According to r²SCAN+rVV10, CoMnSe₃ in P6₃22, No. 182 has an atomic volume of 18.9 Å³ per atom.
According to r2SCAN, BaTcO₃ in P6₃mc, No. 186 has an atomic volume of 13.8 Å³ per atom.
According to r2SCAN, Ba₂MoSnAs₄ in P2₁, No. 4 has an atomic volume of 28.9 Å³ per atom.
According to r²SCAN+rVV10, NiZrSe₅ in Cmcm, No. 63 has an atomic volume of 22.2 Å³ per atom.
According to r2SCAN, U₄Co₃Ni in P4̄m2, No. 115 has an atomic volume of 15.0 Å³ per atom.
At the r2SCAN level, Fe₅Ga in Cmmm, No. 65 shows an atomic volume of 12.1 Å³ per atom.
According to r2SCAN, Rh₂TaSn in I4/mmm, No. 139 has an atomic volume of 16.1 Å³ per atom.
At the r²SCAN+U level, NiAu₂ZrO₄ in Pm, No. 6 shows an atomic volume of 13.1 Å³ per atom.
At the r²SCANh level, CeSc(BH₄)₆ in Fm3̄, No. 202 shows an atomic volume of 10.3 Å³ per atom.
At the r²SCAN+rVV10 level, MgTiCl₄ in P2/c, No. 13 shows an atomic volume of 22.2 Å³ per atom.
At the r2SCAN level, Zn₃AlCrN₄ in R3m, No. 160 shows an atomic volume of 11.8 Å³ per atom.
According to r2SCAN, Cs₄(CN)Br₃ in R3m, No. 160 has an atomic volume of 43.2 Å³ per atom.
At the r²SCAN+U level, CoNbF₆ in I4/m, No. 87 shows an atomic volume of 13.2 Å³ per atom.
According to r2SCAN, CuSi2 in P-3 has an atomic volume of 16.9 Å³ per atom.
According to r²SCAN+rVV10, ScTeI in Pmmn has an atomic volume of 33.6 Å³ per atom.
According to r2SCAN, SrCaAu₂As₂ in Pnnm, No. 58 has an atomic volume of 23.6 Å³ per atom.
At the r2SCAN level, TaNb3Be4B4 in Pmm2 shows an atomic volume of 10.0 Å³ per atom.
At the r²SCANh level, Sr₂Ga₄Al₂O₁₁ in R3̄c, No. 167 shows an atomic volume of 12.9 Å³ per atom.
According to r²SCAN+rVV10, Cu2Hg2SiSe5 in C2 has an atomic volume of 23.5 Å³ per atom.
At the r2SCAN level, Ti₄Mn₄H in I4/mmm, No. 139 shows an atomic volume of 12.9 Å³ per atom.
At the r2SCAN level, BaNi3Se4 in Pc shows an atomic volume of 21.3 Å³ per atom.
According to r2SCAN, Sr₂MoO₅ in P2₁2₁2₁, No. 19 has an atomic volume of 15.1 Å³ per atom.
According to r2SCAN, CaYCuO3 in P21/m has an atomic volume of 14.3 Å³ per atom.
According to r²SCANh, FeMo₃O₆ in Pc, No. 7 has an atomic volume of 11.0 Å³ per atom.
At the r²SCAN+rVV10 level, BiCu4O4 in P4/mmm shows an atomic volume of 11.9 Å³ per atom.
According to r2SCAN, SrCuScF₆ in C2/m, No. 12 has an atomic volume of 16.9 Å³ per atom.
At the r2SCAN level, GeMo₂N₄ in Aem2, No. 39 shows an atomic volume of 11.3 Å³ per atom.
At the r2SCAN level, Zn₃MnVN₄ in P1, No. 1 shows an atomic volume of 11.6 Å³ per atom.
At the r2SCAN level, Cu₂ScAlCr₈S₁₆ in P4̄m2, No. 115 shows an atomic volume of 17.9 Å³ per atom.
At the r2SCAN level, NiB3 in P21 shows an atomic volume of 7.9 Å³ per atom.
At the HSE06 level, BaLaCu₂O₄ in Cmmm, No. 65 shows an atomic volume of 15.6 Å³ per atom.
At the r2SCAN level, Mg3RuO5 in Imma shows an atomic volume of 10.6 Å³ per atom.